First-principles data

NaK3TiS4 (space group P-43m) was studied in r²SCAN (remark: without LO-TO splitting), where its top optical phonon equals 401 cm⁻¹.
trigonal Ir₂Ni (space group P3̄m1, #164) (-1% uniaxial strain along [11-20]) was studied in MACE-MPA-0 (machine-learned potential) (remark: without LO-TO splitting), where its top optical phonon equals 223 cm⁻¹.